Crystal, Symmetry, System, Theory, Remark, Result, experiment
Co5N8, F-43m, -, r2SCAN, doubtful: it includes the strain energy of another functional's geometry, enthalpy of formation 0.7 eV per atom, -
Al2B3N4P, Cm, -, rev-vdW-DF2, -, enthalpy of formation -0.8 eV per atom, -
VNbO4, Pc, "+1.6% biaxial strain in the (001) plane, other dimensions held", CHGNet 0.3.0 (machine-learned potential), -, ΔE vs. the undeformed cell 5.561 meV/atom; direction-averaged in-plane stress σip (positive for tension) 4.543 GPa, -
PbSnCl4, R-3m, -, r2SCAN+rVV10, -, CBM effective mass 0.70 m_e, -
Ga3PAs2, P63mc, -, PBEsol, -, lattice parameter a 3.936 angstrom; lattice parameter c 19.48 angstrom; density ρ 4.956 g/cm3; average distance from each atom to its closest neighbor 2.402 angstrom; shortest bond length from P to its first coordination sphere 2.367 angstrom; maximum distance from P to its first-shell neighbors 2.393 angstrom, -
TaNbC, P3m1, +3% uniaxial strain along [0001], PBE, -, mean density of states in a window of roughly ±0.4 eV centred on EF 0.362 states/eV per atom; ΔE vs. the undeformed cell 14.86 meV/atom; tension-positive uniaxial stress 11.30 GPa, -
ordered Ge0.5Si0.5O2, Cmmm, +2% uniaxial strain along [001], GW (G0W0 from PBE), -, calculated electronic band gap 5.1 eV, -
AgSn2, P6/mmm, at 6 GPa, AM05, -, mean density of states in a window of roughly ±0.2 eV centred on EF 0.395 states/eV per atom, -
Hf3TiS5Se3, P3m1, -, LDA, doubtful: the gap is so narrow that the bands may be crossed or inverted, calculated electronic band gap 0.1 eV, -
cubic SrTiO3, Pm-3m, "-4.5% biaxial strain in the (001) plane, other dimensions held", PBE, -, frequency of the lowest Γ-point optical mode (negative values denote imaginary frequencies) -160.0 cm⁻¹; average high-frequency dielectric constant 6.168, unstrained SrTiO3 (Pm-3m): electronic permittivity 6.1 (refractive index squared)
trigonal Te, P3121, +1.5% biaxial strain in the (10-10) plane, PET-OMAD-S (machine-learned potential), -, frequency of the lowest Γ-point optical mode (negative values denote imaginary frequencies) 69.19 cm⁻¹, -
WGe2, I4/mmm, at 3 GPa, r2SCAN, -, frequency of the lowest Γ-point optical mode (negative values denote imaginary frequencies) 173.7 cm⁻¹, -
ordered MgSe0.4Te0.6, C2/m, -, r2SCAN, -, cell volume per atom 24 Å³/atom, -
NaLiHfMoO6, R3, -, PBEsol, doubtful, CBM effective mass 1.07 m_e, -
HfTi5O6, P-6, -, PET-OMat-S (machine-learned potential), -, bulk elastic modulus 215 GPa, -
SiPb, I-4m2, -, PBEsol, -, cell volume per atom 23 Å³/atom, -
Mg2Pb, Fm-3m, "+3% uniaxial strain along [001], other dimensions held", PW91, without LO-TO splitting, highest-frequency Γ mode without LO–TO splitting 192 cm⁻¹, -
Ti2Sn2S5Se3, Pm, -, r2SCAN+D3(BJ), -, density ρ 4.497 g/cm3; average distance from each atom to its closest neighbor 2.502 angstrom; lattice parameter a 6.365 angstrom; length of lattice vector b 3.578 angstrom; lattice parameter c 11.84 angstrom; conventional unit-cell parameter β 90.64 deg, -
Cs2AgCrCl6, P-3m1, -, PBE, -, total magnetic moment per atom 0.3 μB per atom, -
CuAlO2, P4mm, -, PBE, -, mean density of states in a window of roughly ±0.2 eV centred on EF 0.285 states/eV per atom; Fermi-surface average of vF 1.677 10⁵ m/s, -
Sc2TaNbRu4Si4, Pm, +1.12% shear strain between [001] and [100], PBE, -, average distance from each atom to its closest neighbor 2.536 angstrom; shortest bond length from Ta to its first coordination sphere 2.741 angstrom; maximum distance from Ta to its first-shell neighbors 3.562 angstrom, -
ordered NbAs0.25P0.75, C2, +2.4% uniaxial strain along [010], PBE, -, maximum distance from P to its first-shell neighbors 2.592 angstrom; mean transverse normal strain -0.620 %, -
ordered In0.5Ga1.5O3, R32, -, MACE-MPA-0 (machine-learned potential), -, relative energy E_rel (reference: R3 ordering) 1.096 meV/atom, -
ordered Cd0.5Hg0.5S, P-4m2, -1.5% biaxial strain in the (001) plane, PBE, without LO-TO splitting, highest-frequency Γ mode without LO–TO splitting 270 cm⁻¹, -